First-principles data

crystal & system & functional & remark & E_rel of the parent crystal (reference: bulk monoclinic P21/c) [meV per cation] \\
\hline
slab model of the orthorhombic Pbcn HfO₂ (111) surface (free-standing, 3 cation layers) & indexed on a 4.9 × 5.7 × 5.2 Å cell, bare & r²SCAN+rVV10 & not checked against measurements & 120.4 \\
a free-standing (111) film of 2 cation layers cut from non-polar orthorhombic (Pbcn) ZrO2 & indexed on a 5.0 × 5.6 × 5.2 Å cell, bare & LDA on r²SCAN+rVV10 geometries & not checked against measurements & 198.1 \\